DFT results

formula  system  method  remark  change in enthalpy on reaction, ΔH, at 298 K [eV]
reaction Ru(CH2CHCH2)2(cod)(g) + 9 H2(g) → Ru(s) + 4 C2H4(g) + 6 CH4(g)  cod: 1,5-cyclooctadiene  ωB97M-V with measured sublimation enthalpies  this method missed its lab check  -5.44
the reaction MoH2(EtCp)2(g) + 4 CH3CH2OH(g) → Mo(s) + 4 CH3CHO(g) + 7 C2H4(g)  -  CCSD(T) with measured sublimation enthalpies  -  5.08
reaction Rh(C2H4)2Cp(g) + 5/4 (CH3)3CNH2(g) → Rh(s) + 51/8 C2H4(g) + 5/4 HCN(g)  -  ωB97M-V with measured sublimation enthalpies  this method missed its lab check  4.24
reaction IrCp(CO)2(g) + 5/4 NH3(g) → Ir(s) + 3/4 CpH(g) + 5/4 HCN(g) + 2 CO(g) + 3/2 H2(g)  -  ωB97M-V with measured sublimation enthalpies  this method missed its lab check  2.83